Calculated properties

Crystal & Space group & System & Functional & Remark & Result \\
\hline
Al$_{2}$In$_{5}$N$_{3}$As$_{4}$ & #160 & substitutional magnesium impurity at the indium site (site 5 of 5), substitution level 1/15 & DFT-r2SCAN & - & ΔE$_{sub}$ -0.8 eV \\
PtSc$_{6}$Se$_{2}$ & #189 & neutral selenium interstitial, 27-atom supercell & r2SCAN+SOC & - & DOS near E$_{F}$ (about ±0.4 eV) 0.772 states/eV per atom \\
BiSb$_{6}$As & #160 & - & SCAN & doubtful & alloy formation enthalpy from the R-3m parent compounds BiSb$_{3}$ and Sb$_{3}$As 6.177 meV/atom \\
MgLaY & I4mm & Ca substituting for Mg, 1 in 9 & DFT-PBEsol & - & ΔE$_{sub}$ 0.4 eV \\
ordered Ga$_{0.5}$Al$_{0.5}$P$_{0.5}$Sb$_{0.5}$ & #8 & (010) surface plane, 6.1 Å thick & DFT-HSE06 & - & average nearest-neighbor distance ⟨d$_{NN}$⟩ 2.422 Å; geometric slab thickness excluding atomic radii 4.822 Å; shortest interatomic distance d$_{min}$ 2.303 Å \\
Ni$_{6}$Ge$_{2}$Si & #189 & - & DFT-PBEsol & - & volume per atom 11 Å3/atom \\
LiTaIrAl & F-43m & neutral Ir vacancy, 32-atom cell & DFT-PBEsol & doubtful: the moment doesn't fit the electron count, so bands are partly filled on this k-mesh & net μ$_{spin}$ per cell 0.761 μB; highest spin moment of any atom 0.078 μB \\
AuCuSeS3 & P21/m & (001) surface, 15.3 Å film & DFT-HSE06 & - & theoretical E$_{gap}$ 1.3 eV \\
InGa6P5As2 & R3m & neutral P vacancy (site 1 of 5), 42-atom cell & DFT-PBEsol & doubtful & net μ$_{spin}$ per cell 0.300 μB; highest spin moment of any atom 0.025 μB \\
cobalt antimonate & #162 & - & DFT-r2SCAN & not the ground state & magnetic moment 0.3 μB/atom \\
AgLaCaTe$_{3}$ & #11 & - & HISS+SOC & - & theoretical direct gap E$_{g}$,dir 1.425 eV; hole effective mass m$_{h}$* harmonically averaged over directions 0.379 m_0 \\
SnCuScS$_{3}$ & #36 & substitutional chlorine impurity at the sulfur site (next to 1 Cu, 2 Sc and 1 Sn), 16.7% Cl doping & DFT-HSE06 & - & theoretical gap between the highest occupied and lowest unoccupied levels 0.000 eV \\
Sr2AsCl & R-3m & (10-10) surface, 7.7 Å film & DFT-r2SCAN & - & surface energy per unit area 0.8 J/m² \\
Au$_{3}$Ba$_{2}$ & #166 & (10-11) surface plane, 12.2 Å thick & DFT-PBEsol & - & DOS near E$_{F}$ (about ±0.2 eV) 0.585 states/eV per atom \\
silver hydrogen phosphate & #151 & substitutional platinum impurity at the silver site (5-fold site), substitution level 1/6 & DD-r2SCANH & - & theoretical gap between the highest occupied and lowest unoccupied levels 2.299 eV; net μ$_{spin}$ per cell 1 μB; highest spin moment of any atom 0.364 μB \\
SnGe3 & R3m & (11-20) surface, 6.3 Å film, hydrogen-capped & DFT-r2SCAN & - & electron affinity 3.4 eV \\
Ga$_{6}$N$_{3}$As$_{2}$Sb & #8 & substitutional iron impurity at the gallium site (site 4 of 6), substitution level 1/18 & HISS & - & net μ$_{spin}$ per cell 4 μB; highest spin moment of any atom 3.368 μB \\
NbPtSi & Pnma & - & TASK & - & DOS near E$_{F}$ (about ±0.4 eV) 0.491 states/eV per atom \\
AlAgMg$_{2}$Se$_{4}$ & #121 & (100) surface plane, 8.9 Å thick & HSEsol & - & theoretical direct gap E$_{g}$,dir 2.183 eV \\
FeTaTe$_{2}$ & #156 & isolated sheet, 2-layer & PBEsol+SOC & - & DOS near E$_{F}$ (about ±0.2 eV) 0.551 states/eV per atom; highest spin moment of any atom 0.855 μB; largest single-atom μ$_{orb}$ (magnitude) 0.030 μB \\
NiIrFeNb & #47 & substitutional platinum impurity at the nickel site, substitution level 1/8 & BEEF-vdW & doubtful: it includes the strain energy of another functional's geometry & ΔE$_{sub}$ -0.4 eV \\
Sc2InN3 & P2/m & neutral In vacancy, 24-atom cell, from the pure elements & DFT-r2SCAN & - & ΔE$_{f}$ 5.3 eV \\
IrCo3Ag3Cu & P-4m2 & neutral Co-on-Ag antisite (next to 4 Ag, 4 Co and 4 Ir), 32-atom cell & DFT-PBEsol & - & mean outward NN displacement Δr around the defect -0.071 Å; largest displacement of a host atom 0.105 Å \\
Pd$_{5}$Se$_{4}$ & #14 & - & PET-OMAD-S (machine-learned potential) & - & volume per atom 18 Å3/atom \\